Simulation summary

| Formula | Symmetry | Method | Result |
|---|---|---|---|
| Ir2TiGe | I4/mmm | r²SCAN | occupation n_5d per Ir atom 8.0; occupied Ir 5d band center relative to the Fermi level -3.73 eV; occupation n_3d per Ti atom 2.9; occupied Ti 3d band center relative to the Fermi level -3.31 eV; occupation n_4s per Ge atom 1.4; occupied Ge 4s band center relative to the Fermi level -10.58 eV |
| potassium indium tin oxide K$_2$In$_2$SnO$_6$ | C2/m | r²SCAN | occupation n_3p per K atom 6.0; normalized first moment of the occupied K 3p projected density of states about the VBM -11.88 eV; occupation n_5s per In atom 0.6; normalized first moment of the occupied In 5s projected density of states about the VBM -4.13 eV; occupation n_5p per In atom 0.7; normalized first moment of the occupied In 5p projected density of states about the VBM -2.44 eV |
| Ca3Pt2Zn2As4 | P-3m1 | r²SCAN | occupation n_4p per As atom 4.5; occupied As 4p band center relative to the Fermi level -2.91 eV |
| Ga$_2$GeO$_4$ | Ama2 | r²SCAN | occupation n_4p per Ge atom 1.2; normalized first moment of the occupied Ge 4p projected density of states about the VBM -2.75 eV; occupation n_2p per O atom 4.9; normalized first moment of the occupied O 2p projected density of states about the VBM -3.36 eV |
| titanium germanide Ti$_{13}$Ge$_3$ | Pmm2 | r²SCAN | occupation n_3d per Ti atom 3.0; occupied Ti 3d band center relative to the Fermi level -1.25 eV; occupation n_4s per Ge atom 1.4; occupied Ge 4s band center relative to the Fermi level -9.27 eV; occupation n_4p per Ge atom 3.3; occupied Ge 4p band center relative to the Fermi level -3.26 eV |
| barium zinc germanide Ba$_3$Zn$_3$Ge$_2$ | Cmcm | r²SCAN | occupation n_5p per Ba atom 6.0; occupied Ba 5p band center relative to the Fermi level -13.89 eV; occupation n_3d per Zn atom 10; occupied Zn 3d band center relative to the Fermi level -7.27 eV; occupation n_4s per Ge atom 1.8; occupied Ge 4s band center relative to the Fermi level -7.93 eV |
| intermetallic Sc$_5$Ga$_2$Sn | I4/mcm | r²SCAN | occupation n_3d per Sc atom 1.8; occupied Sc 3d band center relative to the Fermi level -1.44 eV; occupation n_4s per Ga atom 1.2; occupied Ga 4s band center relative to the Fermi level -6.48 eV; occupation n_4p per Ga atom 2.8; occupied Ga 4p band center relative to the Fermi level -2.00 eV |
| intermetallic YCo$_4$In | F$\bar{4}$3m | r²SCAN | occupation n_5p per In atom 2.6; occupied In 5p band center relative to the Fermi level -3.22 eV |